Simulation summary

- gas-phase reaction MoOF4 + cyclo[OSiH2OSiH2OSiH2OSiH2] → MoO(OSiH2OSiH2OSiH2OSiH2F)F3, second reactant: a molecular model of a siloxane ring of four Si; surface modeled: silica: r²SCAN-D4//ωB97X-D3(BJ) (ωB97X-V for some structures) (remark: not checked against measurements) enthalpy of activation at 298 K (singlet pathway, from separated reactants) 20.2 kJ/mol
- gas-phase reaction Hf(CH3)2Cp2 + SiH(OSiH3)3 → Hf(Si(OSiH3)3)(CH3)2Cp + CpH, second reactant: a molecular model of a hydride; surface modeled: silica: r²SCAN-D4//ωB97X-D3(BJ) (remark: not checked against measurements) enthalpy of activation at 298 K (singlet pathway, from separated reactants) 217.0 kJ/mol
- gas-phase reaction Be(NEt2)2 → Be(NHEt)(NEt2) + C2H4: ωB97M(2)//PBE0-D3(BJ) (remark: not checked against measurements) one-step enthalpy of the transition state relative to the reactants at 298 K 288.7 kJ/mol
- gas-phase reaction SnH3(NEt2) → SnH4 + EtN=CHMe: r²SCAN-D4//PBE0-D3(BJ) (remark: not checked against measurements) one-step enthalpy of the transition state relative to the reactants at 298 K 226.5 kJ/mol